Simulation summary

DD-r2SCAN predicts that Zr_Si in zinc-blende SiGe (ordered alloy, ground-state structure in each charge state) (remark: not checked against measurements) has a relaxation volume in charge state 0 of 8.2 Å³, a formation energy sensitivity to equibiaxial tensile strain in the (001) plane for the defect with charge 0, ∂E_form/∂ε of -57 meV/%, a lowest slope of formation energy vs. tensile strain among defect orientations, uniaxial stress along [110], charge 0 of -86 meV/% and a highest slope of formation energy vs. tensile strain among defect orientations, uniaxial stress along [110], charge 0 of 30 meV/%.

hybrid DFT (HSE06) gives Pt_Hf in hafnium zirconium oxide HfZrO4 [Pc, No. 7] (ordered alloy, ground-state structure in each charge state) (remark: not checked against measurements) a V_rel (q = -1, E_F = VBM) of 1.7 Å³ and a relaxation volume in charge state -1 with the Fermi level at the conduction band minimum of -0.1 Å³.

hybrid DFT (HSE06) predicts that Ni on La's site in hexagonal La2O3 [P-3m1] (in its lowest form at each charge) (remark: not checked against measurements) has a V_rel (q = -1, E_F = VBM) of -1.3 Å³ and a relaxation volume in charge state -1 with the Fermi level at the conduction band minimum of -2.2 Å³.

DFT (r2SCAN) predicts that vanadium (V, which isn't a vacancy) on Rh's site in Rh [Fm-3m] (remark: the same calculation in PBEsol missed its lab check) has a defect relaxation volume of -0.9 Å³, a dE_f/dε for biaxial strain in the (111) plane, tension positive of 23 meV/% and a slope of defect formation energy vs. axial tensile strain, uniaxial stress in the [100] direction of 6 meV/%.

DD-r2SCAN gives W_i in diamond cubic Si (lowest formation energy configuration for each q) a relaxation volume in charge state 0 of 2.5 Å³, a formation energy sensitivity to equibiaxial tensile strain in the (001) plane for the defect with charge 0, ∂E_form/∂ε of -20 meV/% and a ∂E_form/∂ε for [110] uniaxial loading with free lateral relaxation, tensile strain positive, charge 0 of -9 meV/%.

DFT (PBEsol) predicts that the (Ga_Ni + V_Ni) complex in MnP-type NiSi [Pnma, No. 62] (at the energy minimum of the migration path) (remark: a rival form or path lies close; not checked against measurements) has a defect relaxation volume of 1.7 Å³.

DD-r2SCAN gives As_Ga in wurtzite GaN [P6_3mc, No. 186] (lowest formation energy configuration for each q) (remark: not checked against measurements) a V_rel (q = +2, E_F = VBM) of 0.2 Å³, a relaxation volume in charge state +2 with the Fermi level at the conduction band minimum of 12.3 Å³, a sensitivity of the defect formation energy to biaxial tensile strain in the (001) plane, charge state +2, electron chemical potential at the VBM of -63 meV/% and a formation energy strain slope, uniaxial tension ∥ [100], q = +2, E_F − E_VBM = 0 of -21 meV/%.

DD-r2SCAN predicts that H_i in zinc-blende GaSb (lowest formation energy configuration for each q) (remark: not checked against measurements) has a V_rel (q = +1, E_F = VBM) of 15.7 Å³, a relaxation volume in charge state +1 with the Fermi level at the conduction band minimum of 38.9 Å³, a sensitivity of the defect formation energy to biaxial tensile strain in the (001) plane, charge state +1, electron chemical potential at the VBM of -62 meV/%, a minimum ∂E_form/∂ε over orientations, uniaxial tension along [110] with lateral relaxation, charge state +1, Fermi level at E_v of -39 meV/% and a max ∂E_form/∂ε for [110] uniaxial stress, tension positive, maximum taken over orientations, charge state q = +1, ε_F = VBM of -21 meV/%.

DFT (r2SCAN) predicts that the (N_As + V_As) complex in cubic GaAs (lowest formation energy configuration for each q) has a V_rel (q = -1, E_F = VBM) of -51.9 Å³, a relaxation volume in charge state -1 with the Fermi level at the conduction band minimum of -69.7 Å³, a (dE_f/dε_∥)_min over orientations, (001) biaxial strain, tension positive, q = -1, E_F = E_VBM of 171 meV/%, a maximum dE_f/dε over defect orientations for biaxial tensile strain in the (001) plane, q = -1, E_F at the VBM of 443 meV/%, a minimum ∂E_form/∂ε over orientations, uniaxial tension along [110] with lateral relaxation, charge state -1, Fermi level at E_v of 70 meV/% and a max ∂E_form/∂ε for [110] uniaxial stress, tension positive, maximum taken over orientations, charge state q = -1, ε_F = VBM of 218 meV/%.

DFT (r2SCAN) gives Au_Ni in fluorite-type NiSi2 (remark: not checked against measurements) a defect relaxation volume of 15.5 Å³, a dE_f/dε for biaxial strain in the (001) plane, tension positive of -96 meV/% and a slope of defect formation energy vs. axial tensile strain, uniaxial stress in the [100] direction of -28 meV/%.

DFT (r2SCAN) gives Al_Ru in Ru2Al3 intermetallic [I4/mmm, No. 139] a relaxation volume in a 245-site supercell of 4.1 Å³, a shortest defect–Al distance of 2.68 Å and a Δr(Al), displacement of the defect atom from the site centre of 0.14 Å.

DFT (r2SCAN) gives a Cl-on-Al substitution in Al-Zr compound Al3Zr [I4/mmm] (Wyckoff position 4e (Al), D0_23 phase) a relaxation volume in a 200-site supercell of 5.1 Å³, a shortest defect–Zr distance of 2.76 Å, a Δr(Cl), displacement of the defect atom from the site centre of 0.13 Å and a Bader charge of the Cl defect atom of -0.94 e.

DFT (PBEsol) gives P_Mo in body-centered cubic Mo (remark: this method missed its lab check) a defect relaxation volume of -4.5 Å³, a dE_f/dε for biaxial strain in the (110) plane, tension positive of 85 meV/% and a slope of defect formation energy vs. axial tensile strain, uniaxial stress in the [100] direction of 38 meV/%.

hybrid DFT (HSE06) predicts that the (B_Al + O_N) complex in wurtzite AlN [P6_3mc, No. 186] (lowest formation energy configuration for each q) (remark: not checked against measurements) has a relaxation volume in charge state 0 of -5.6 Å³, a formation energy sensitivity to equibiaxial tensile strain in the (001) plane for the defect with charge 0, ∂E_form/∂ε of 92 meV/%, a lowest slope of formation energy vs. tensile strain among defect orientations, uniaxial stress along [100], charge 0 of -8 meV/% and a highest slope of formation energy vs. tensile strain among defect orientations, uniaxial stress along [100], charge 0 of 115 meV/%.

DFT (r2SCAN) gives Au_i in diamond-cubic Ge (at the energy minimum of the migration path) (remark: this method missed its lab check) a V_rel (q = +1, E_F = VBM) of 23.8 Å³ and a relaxation volume in charge state +1 with the Fermi level at the conduction band minimum of 31.3 Å³.

DD-r2SCAN predicts that Nb_Ga in β-Ga2O3 (lowest formation energy configuration for each q) (remark: not checked against measurements) has a V_rel (q = +1, E_F = VBM) of 6.4 Å³ and a relaxation volume in charge state +1 with the Fermi level at the conduction band minimum of 13.6 Å³.

hybrid DFT (HSE06) predicts that the (O_N + H_i) complex in sinoite (Si2N2O) (lowest formation energy configuration for each q) (remark: not checked against measurements) has a relaxation volume in charge state 0 of 4.0 Å³, a formation energy sensitivity to equibiaxial tensile strain in the (001) plane for the defect with charge 0, ∂E_form/∂ε of -98 meV/% and a ∂E_form/∂ε for [100] uniaxial loading with free lateral relaxation, tensile strain positive, charge 0 of -2 meV/%.

DFT (r2SCAN) predicts that off-center Hf on the Cu site in CuAl2 intermetallic [I4/mcm, No. 140] (remark: a host atom left its site as it relaxed; may depend on the cell's size) has a relaxation volume in a 192-site supercell of 19.8 Å³, a shortest defect–Cu distance of 2.60 Å and a Δr(Hf), displacement of the defect atom from the site centre of 0.77 Å.

DFT (r2SCAN) gives the (V_O + V_O) complex in theta-Al2O3 (lowest formation energy configuration for each q) (remark: not checked against measurements) a V_rel (q = +2, E_F = VBM) of 1.6 Å³, a relaxation volume in charge state +2 with the Fermi level at the conduction band minimum of 16.0 Å³, a sensitivity of the defect formation energy to biaxial tensile strain in the (001) plane, charge state +2, electron chemical potential at the VBM of 33 meV/% and a formation energy strain slope, uniaxial tension ∥ [100], q = +2, E_F − E_VBM = 0 of -6 meV/%.

DFT (r2SCAN) gives Cu_Co in cobalt silicide CoSi [P2_13, No. 198] a relaxation volume in a 216-site supercell of 2.6 Å³, a shortest defect–Si distance of 2.36 Å and a Bader charge of the Cu defect atom of -0.14 e.

hybrid DFT (HSE06) predicts that the (C_Si + O_i) complex in beta-Si3N4 (lowest formation energy configuration for each q) (remark: not checked against measurements) has a V_rel (q = -2, E_F = VBM) of 3.3 Å³, a relaxation volume in charge state -2 with the Fermi level at the conduction band minimum of -1.2 Å³, a sensitivity of the defect formation energy to biaxial tensile strain in the (001) plane, charge state -2, electron chemical potential at the VBM of -125 meV/%, a minimum ∂E_form/∂ε over orientations, uniaxial tension along [100] with lateral relaxation, charge state -2, Fermi level at E_v of -94 meV/% and a max ∂E_form/∂ε for [100] uniaxial stress, tension positive, maximum taken over orientations, charge state q = -2, ε_F = VBM of -5 meV/%.

DFT (r2SCAN) gives H migration by the interstitial mechanism in Ti2N [P42/mnm] (at the highest saddle for diffusion in three dimensions, H next to 4 Ti and 2 N) (remark: rough, from a coarse k-mesh) a defect relaxation volume of 2.3 Å³.

DFT (r2SCAN) predicts that C_Si in rhodium silicide RhSi [Pnma, No. 62] has a relaxation volume in a 192-site supercell of -4.6 Å³, a shortest defect–Rh distance of 2.12 Å, a Δr(C), displacement of the defect atom from the site centre of 0.44 Å and a Bader charge of the C defect atom of -0.60 e.

hybrid DFT (HSE06) predicts that Fe_Mg in rock-salt MgO (lowest formation energy configuration for each q) (remark: not checked against measurements) has a relaxation volume in charge state 0 of 1.9 Å³.